{"formula": "rhombohedral Ba₂PbB₆O₁₂", "sg": "R-3, no. 148", "case": "(0001) face", "xc": "r2SCAN", "semi-local DFT electron affinity (EA) [eV]": 0.51, "ionization energy (IE) calculated with a semilocal XC functional [eV]": 5.05}
{"formula": "tetragonal Ba₂SrTi₂O₇ (barium strontium titanium oxide)", "sg": "P4/nmm, no. 129", "case": "(001) face", "xc": "r2SCAN", "semi-local DFT electron affinity (EA) [eV]": 0.97, "ionization energy (IE) calculated with a semilocal XC functional [eV]": 3.25}